First-principles data

alpha-gallium(III) nitride, O dopant on a N site next to a Mn dopant on a Ga site, charge 0, spin 5/2, about Cs symmetry, nucleus: Ga with 4 N at 1.90 to 1.96 Å, 3.19 Å from the atom with the most spin, mean of 2 alike by r2SCAN on HSE06 geometries (remark: the isotropic part lacks core polarization; in a test radical the isotropic part was over 25% off the all-electron value) -> A_iso(⁶⁹Ga) 11.6 MHz, dipolar hyperfine coupling T(⁶⁹Ga) (A∥ = A_iso + 2T) 0.63 MHz